First-principles data

compound	space group	case	theory	remark	result
wurtzite Al0.75Sc0.25N with La on 8.33% of the cation sites	-	(0001) film at -1% biaxial strain, one quasi-random Al32Sc12La4N48 cell	r2SCAN+rVV10	-	effective number of nearest neighbors of N 3.6; average length of bonds to N 1.943 Å
dissociative ionization of gas-phase CHBr2 by electron impact to give CBr2⁺ + H + 2e⁻	-	-	PBE0-D3(BJ)//ωB97X-D3(BJ)	not checked against measurements	0 K thermochemical threshold energy 12.45 eV
Al5Mo	R-3c, rhombohedral	0.2 at.% Al-rich	PBEsol + transition-state theory with r2SCAN vibrations	the same calculation in r2SCAN missed its lab check on diffusion in compounds; a lower path may exist	diffusion activation energy Q in the c direction at 300 °C for net transport of entire formula units (not tracer diffusion) 4.64 eV; log10 Dc of whole formula units (Dc in cm²/s, net transport along c, not tracer) at 100 °C -64.1; log10 Dc of whole formula units (Dc in cm²/s, net transport along c, not tracer) at 300 °C -42.2; log10 Dc of whole formula units (Dc in cm²/s, net transport along c, not tracer) at 400 °C -36.1
the reaction CH2CHCHCH2O* → CH2CHCHCH2* + O* on Ru(10-15)	-	-	RPBE//rev-vdW-DF2	not checked against measurements	energy change of the surface reaction, each species adsorbed on its own -1.12 eV
clean molybdenum (110) surface	-	TiCl4 adsorbed, A = 1.12 nm² per cell	transition-state theory on rev-vdW-DF2//r2SCAN+rVV10	this method missed its lab check on desorption; the adsorbed molecule has a nearly broken bond	molecular desorption activation energy from the local Arrhenius slope at 250 °C 3.52 eV; log10 k_des (k_des in s⁻¹) for desorption of the intact molecule at 150 °C -25.3; log10 k_des (k_des in s⁻¹) for desorption of the intact molecule at 250 °C -17.3; log10 k_des (k_des in s⁻¹) for desorption of the intact molecule at 350 °C -11.9; log10 k_des (k_des in s⁻¹) for desorption of the intact molecule at 450 °C -8.0
otherwise H-covered 4H-SiC(0001)	-	reaction PH2* → PH* + H* (decomposition of an adsorbed fragment; the group's H moves to a surface Si atom that is two bonds from its site) at two neighbouring top atoms (Si-PH2 and bare Si), 0.98 nm² cell	rev-vdW-DF2//r2SCAN+rVV10	not checked against measurements	reaction energy ΔE -0.28 eV
a 5-layer stack of MoS2 in AbA BcB CbC BaB AbA stacking	-	sites lettered from the bottom, anions in capitals	HSE06 on r2SCAN+rVV10 geometries	not checked against measurements	energy of the valence band top at the Gamma point measured from the vacuum level above -5.796 eV; VBM weight on layer 1 from the bottom 3 %; VBM weight on layer 2 from the bottom 16 %; VBM weight on layer 3 from the bottom 35 %; VBM weight on layer 4 from the bottom 36 %; VBM weight on layer 5 from the bottom 9 %
Pca2₁ ZrO2 with 6.25% Gd on cation sites, compensated by vacancies on 1.56% of O sites	-	film orientation (001), biaxial strain +1%, alloy model: one Zr30Gd2O63 SQS, domain state: single, tensor axes: 1 = long axis, 3 = P direction from the fluorite reference	r2SCAN+rVV10	not checked against measurements	elastic constant C11 316 GPa; elastic constant C22 366 GPa; elastic constant C33 363 GPa; elastic constant C23 122 GPa; elastic constant C13 102 GPa; elastic constant C12 118 GPa